First-principles data

CuSbOSe (110) (Aem2), Sb-terminated, with Se beneath, from the bulk band edges; r2SCAN; electron affinity (EA): 3.97 eV
Ta2PdS6 (C2/m), Pr on Pd's site, in the growth that favours it most; r2SCAN+rVV10 with HSE06 band edges; charge-state +1 formation energy (EF at the VB maximum): 2.62 eV; charge-state 0 formation energy (EF at the VB maximum): 2.91 eV
BaMgH4 (Cmcm), (010) surface, ending in 2 H over Ba, from the bulk band edges; r2SCAN; electron affinity (EA): 2.15 eV
ferroelectric orthorhombic hafnium(IV) oxide, Ta–H defect pair (Ta_Hf–H_i); r2SCAN; (+2/0) thermodynamic transition level above the valence band edge: 2.95 eV; (0/−1) thermodynamic transition level above the valence band edge: 4.07 eV; (−1/−2) thermodynamic transition level above the valence band edge: 4.28 eV; (−2/−3) thermodynamic transition level above the valence band edge: 4.44 eV
lonsdaleite elemental silicon, H at an interstitial site (H_i); r2SCAN with HSE06 band edges; (+1/−1) thermodynamic transition level above the valence band edge: 0.51 eV; (+1/−1) thermodynamic transition level below the conduction band edge: 0.46 eV
HfCuSi2 (P4/nmm), neutral Hf vacancy, Hf-rich; r2SCAN; defect formation energy (no ionic relaxation): 4.76 eV; change in total magnetization: 0.0 Bohr magnetons
C40 tantalum disilicide (10-11), terminated by half a plane of Si, with Si beneath; r2SCAN; azimuthally averaged tensile surface stress: 2.5 N/m
B-Ta2O5 (C2/c), Au on Ta's site; HSE06; E_ZPL (electron capture, initial charge -1): 2.63 eV; Franck–Condon relaxation energy on electron trapping by the -1 charge state: 1.16 eV; avg. phonon energy (e⁻ capture at q = -1): 73 meV; S (Huang–Rhys, lower bound) for e⁻ capture at q = -1: 15.8; classical nonradiative multiphonon (NMP) barrier for electron capture in charge state -1: 0.46 eV; emission peak energy for radiative electron capture in charge state -1: 1.47 eV